{"formula": "rhenium segregated at the Mo(110)∥N-terminated wz-AlN(0001̄) coincidence interface", "case": "site of lowest segregation energy, one solute atom per 0.84 nm², near-coincidence match of 6:5 surface cells, in-plane rotation 19.5°, misfit accommodated by straining AlN 1.4% and -0.6%", "xc": "r2SCAN meta-GGA", "remark": "an idealized interface, with no sites tried inside the AlN", "solute-to-nearest-Mo distance for the Re solute [angstrom]": 2.69, "Bader charge of the rhenium solute [e]": -0.78, "atomic volume of the Re solute (Voronoi) [Å³]": 15.4}